Simulation summary

PdPt3Cu2 (Fddd) | r²SCAN | avg. Im ε_inter for λ from 800 to 2500 nm: 79
Ag3 Ca4 Ga1 (P4/mmm) | r²SCAN | Im ε_inter at ħω = 3 eV: 6.1 | Im ε_inter at ħω = 5 eV: 3.5